First-principles data

gas-phase dissociative ionization e⁻ + TMDSO → (CH3)2SiHOSiH(CH2)CH3 + H⁺ + 2 e⁻, parent molecule: 1,1,3,3-tetramethyldisiloxane
functional: CCSD(T)//ωB97X-D3(BJ)
remark: not checked against measurements
thermodynamic threshold (T = 0 K): 17.91 eV